Simulation summary

r²SCAN predicts that a cubic MgTi4O8(001) slab (F-43m, no. 216) (12.6 Å thin film) has a mean distance to the nearest neighbour of 1.945 Å, a distance between the film's outermost nuclei of 10.57 Å and a shortest distance between two atoms of 1.847 Å.